Calculated properties

(0001) surface of LaF3, reaction La(Me2amd)2* + F* → La vacancy + LaF(Me2amd)2(g) (Me2amd = N,N'-dimethylacetamidinate) at a top La atom (originally bonded to 9 F), surface area of 1.33 nm² per cell
functional: RPBE//r²SCAN+rVV10
remark: not checked against measurements; a state may be metastable
desorption energy of the etch product: 0.86 eV

F-terminated α-Al2O3(0001) (10.2 F/nm²), reaction Al(C2H5)2* + F* → Al vacancy + AlF(C2H5)2(g) at a top Al atom (originally bonded to 3 F and 3 O), rebuilt surface, 1.37 nm² simulation cell
functional: rev-vdW-DF2//r²SCAN+rVV10
remark: not checked against measurements; a state may be metastable; the starting site has a lower form; the surface has many rebuilt forms, and lower ones may exist
desorption energy of the etch product: 3.15 eV

ScF3(100) slab at its fivefold-coordinated site, reaction Sc(CO)* + 3 F* → Sc vacancy + ScF3(CO)(g) at a top Sc atom (originally bonded to 5 F), surface area of 1.62 nm² per cell
functional: RPBE//r²SCAN+rVV10
remark: not checked against measurements; the vacancy's form may be peculiar to r2SCAN+rVV10
desorption energy of the etch product: 4.49 eV

MgCl2(10-14), reaction MgBr2* → Mg vacancy + MgBr2(g) at a top Mg atom (originally bonded to 5 Cl), 1.56 nm² cell
functional: RPBE//r²SCAN+rVV10
remark: not checked against measurements
desorption energy of the etch product: 1.69 eV

bare rutile TiO2(110), reaction Ti(hfac)4* + 4 H* (on O) → Ti vacancy holding 4 H + Ti(hfac)4(g) at a top Ti atom (originally bonded to 5 O), 1.15 nm² cell
functional: rev-vdW-DF2//r²SCAN+rVV10
remark: not checked against measurements; crowded by its periodic images; sensitive to the slab's thickness
desorption energy of the etch product: 1.47 eV

Cu(111) with an adatom, reaction CuCl2(py)* → CuCl2(py)(g) (py = pyridine) at the added Cu atom (originally bonded to 3 Cu), surface area of 1.37 nm² per cell
functional: rev-vdW-DF2//r²SCAN+rVV10
remark: not checked against measurements; a state may be metastable
desorption energy of the etch product: 2.85 eV

amorphous HfF4, reaction Hf(acac)2* + 2 F* → Hf vacancy + HfF2(acac)2(g) at a top Hf atom (originally bonded to 6 F), 1.39 nm² cell
functional: r²SCAN+rVV10
remark: not checked against measurements; a state may be metastable; one site of one small amorphous model
desorption energy of the etch product: 3.63 eV

AlF3/α-AlF3(01-12) with one AlF3 unit added, reaction Al(py)* + 3 F* → AlF3(py)(g) (py = pyridine) at the added Al atom (originally bonded to 5 F), surface area of 1.92 nm² per cell
functional: ωB97M-V//r²SCAN+rVV10
remark: not checked against measurements; a state may be metastable
desorption energy of the etch product: 2.79 eV

amorphous HfO2 surface with an F coverage of 6.7 nm⁻², reaction Hf(py)* + 4 F* → Hf vacancy + HfF4(py)(g) (py = pyridine) at a top Hf atom (originally bonded to 5 F and 1 O), surface area of 1.19 nm² per cell
functional: ωB97M-V//r²SCAN+rVV10
remark: not checked against measurements; a state may be metastable; one patch of a glass that a learned potential made; the surface is metastable, as it has a lower form
desorption energy of the etch product: 4.70 eV

(110) surface of MgF2, reaction Mg(hfac)* + F* → Mg vacancy + MgF(hfac)(g) at a top Mg atom (originally bonded to 5 F), surface area of 1.58 nm² per cell
functional: HSE06-D3(BJ)//r²SCAN+rVV10
remark: not checked against measurements
desorption energy of the etch product: 5.59 eV

β-ZrF4(100) slab, reaction Zr(Me2amd)* + 3 F* → Zr vacancy + ZrF3(Me2amd)(g) (Me2amd = N,N'-dimethylacetamidinate) at a top Zr atom (originally bonded to 6 F), surface area of 1.54 nm² per cell
functional: RPBE//r²SCAN+rVV10
remark: not checked against measurements
desorption energy of the etch product: 0.44 eV

NiCl2(10-14), reaction Ni(en)* + 2 Cl* → Ni vacancy + NiCl2(en)(g) (en = ethylenediamine) at a top Ni atom (originally bonded to 5 Cl), 1.44 nm² cell
functional: ωB97M-V//r²SCAN+rVV10
remark: not checked against measurements
desorption energy of the etch product: 3.35 eV

fluorinated β-Ga2O3(010) with 11.6 F/nm², reaction Ga(CH3CN)2* + 3 F* → Ga vacancy + GaF3(CH3CN)2(g) at a top Ga atom (originally bonded to 3 F and 2 O), surface area of 1.37 nm² per cell
functional: r²SCAN+rVV10
remark: not checked against measurements; a state may be metastable; the surface is metastable, as it has a lower form
desorption energy of the etch product: 5.19 eV

(10-14) surface of CoCl2, reaction CoH* + Cl* → Co vacancy + CoHCl(g) at a top Co atom (originally bonded to 5 Cl), surface area of 1.49 nm² per cell
functional: ωB97M-V//r²SCAN+rVV10
remark: not checked against measurements; a structure isn't fully relaxed; another spin state is close in energy
desorption energy of the etch product: 2.84 eV

Co(0001) with an adatom, reaction CoCl2(CO)* → CoCl2(CO)(g) at the added Co atom (originally bonded to 3 Co), surface area of 1.31 nm² per cell
functional: RPBE//r²SCAN+rVV10
remark: not checked against measurements; a state may be metastable; another spin state is close in energy
desorption energy of the etch product: 1.95 eV

clean (100) surface of MgO, reaction Mg(acnac)2* + 2 H* (on O) → Mg vacancy holding 2 H + Mg(acnac)2(g) (acnac = 4-iminopent-2-en-2-olate) at a top Mg atom (originally bonded to 5 O), surface area of 1.41 nm² per cell
functional: rev-vdW-DF2//r²SCAN+rVV10
remark: not checked against measurements
desorption energy of the etch product: 2.34 eV